{"formula": "Ga2AlNSb2", "sg": "#44", "xc": "PET-MAD-S 1.6 (machine-learned potential)", "formation energy per atom [eV/atom]": -0.20}
{"formula": "Sr2SnPbBr8", "sg": "#12", "xc": "rVV10", "electron effective mass [mₑ]": 0.67}
{"formula": "Cs2LiSb", "sg": "#216", "xc": "r2SCAN", "atomic volume [Å3/atom]": 39.2}
{"formula": "Ce2O2S", "sg": "#164", "xc": "HSE06", "formation energy per atom [eV/atom]": -3.58, "measured": "formation enthalpy = -430 kcal/mol (298 K)"}